Calculated properties

1. MgSn3O4, sheet: HSE06 hybrid DFT (remark: doubtful) electron affinity (EA) 2.48 eV
2. ordered PtSe1.5Te0.5 in P3m1, no. 156: rev-vdW-DF2 lattice parameter along the a axis 3.665 Å, lattice parameter c 11.37 Å